Calculated properties

* BiSb3O6 (P-1, #2): r2SCAN meta-GGA total magnetic moment per atom 0.00 μ_B/atom
* GaNi (P6/mmm, #191): r2SCAN meta-GGA ρ 7.69 g/cm^3, energy relative to competing phases -2 meV/atom, atomization energy per atom 4.15 eV/atom, Fermi-level density of states 0.37 per eV per atom